harmonic transition-state theory on r2SCAN+rVV10//rev-vdW-DF2 run on reaction TiCpCl3* + SiH3* → TiCpCl2* + SiH3Cl* on Si-terminated TiSi(210) (axes b < c < a) (remark: the same calculation in rev-vdW-DF2 missed its lab check on barriers) finished: log10 of the site-normalized forward rate constant in s⁻¹ at unit coverages, 200 °C = 9.7, log10 of the site-normalized forward rate constant in s⁻¹ at unit coverages, 300 °C = 10.1, log10 of the site-normalized forward rate constant in s⁻¹ at unit coverages, 400 °C = 10.5, lg(k_rev/s⁻¹) at 300 °C, site-normalised, unit coverages = 8.0
RPBE//rev-vdW-DF2 run on tetragonal copper dialuminide (110) surface (I4/mcm), outer planes as cut: Cu2/Al/Al2/Al at depths of 0.0/0.8/2.1/3.5 Å, axes: 6.0 × 6.0 × 4.9 Å (remark: not checked against measurements) finished: work function = 4.32 eV
r2SCAN+rVV10 run on fully passivated Ge(100)-2×1 with one OH on each dimer atom along one side of the row and one H on each along the other, band of the O-H stretch of OH bonded to Ge (2 modes per cell) at the reacting site after the step O-H* + MoO2Cl2 → O-MoO2Cl* + HCl, 1.3 nm² cell (remark: not checked against measurements; this method's intensities are noisy on Si and Ge, and weak ones by twofold or more; the product may have lower forms) finished: infrared intensity I⊥ (per cell, field perpendicular to the surface plane) = 46 km/mol
transition-state theory on HSE06-D3(BJ)//r2SCAN+rVV10 run on bare anatase TiO2(001), etch step CH3Cl(g) → CH3 (on 1 O) + Cl (on 1 Ti) (CH3Cl breaking its C-Cl bond), 1.28 nm² cell (remark: not checked against measurements) finished: common logarithm of the reaction frequency per free site in s⁻¹ at 25 °C, gas supplied at 1 Torr = -3.4, common logarithm of the reaction frequency per free site in s⁻¹ at 250 °C, gas supplied at 1 Torr = -1.2, common logarithm of the reaction frequency per free site in s⁻¹ at 600 °C, gas supplied at 1 Torr = 0.1, log10 of the surface reaction rate constant in s⁻¹ at 25 °C, from the adsorbed state = -2.4, log10 of the surface reaction rate constant in s⁻¹ at 250 °C, from the adsorbed state = 3.8, log10 of the surface reaction rate constant in s⁻¹ at 600 °C, from the adsorbed state = 7.1
DFT (PBEsol) run on layered h-Al0.67Sc0.33N (constrained flat) doped with 2.08 cat.% Mg and with O on 2.08% of the anion sites, stress-free, one quasi-random Al31Sc16MgN47O cell (remark: not checked against measurements) finished: E − Ewz = 37.6 meV per formula unit
r2SCAN+rVV10 run on one Ni atom on free-standing graphene with a four-atom hole (one C and its three neighbours) (remark: this method missed its lab check) finished: depth of the deepest binding site below the free-atom energy (positive if bound) = 4.48 eV, energy of the Ni atom at its global minimum site, bulk Ni as reference = 0.37 eV, ΔE_min (ref. adatom on pristine sheet) = -3.29 eV
B2GP-PLYP-D3(BJ)//ωB97X-D3(BJ) run on gas-phase DEA channel Si(CF3)2 + e⁻ → Si(CF3) + CF3⁻ (remark: not checked against measurements) finished: thermochemical onset at 0 K = 1.21 eV
scalar-relativistic MP2 run on Si + Pb system (two neutral atoms in free space), lowest electronic state found, head-on collision, by centre-of-mass energy (remark: not checked against measurements; lacks spin-orbit coupling, which matters here) finished: distance of closest approach at 1 eV = 1.869 angstrom, distance of closest approach at 3 eV = 1.770 angstrom, distance of closest approach at 10 eV = 1.585 angstrom, distance of closest approach at 30 eV = 1.351 angstrom, distance of closest approach at 100 eV = 1.072 angstrom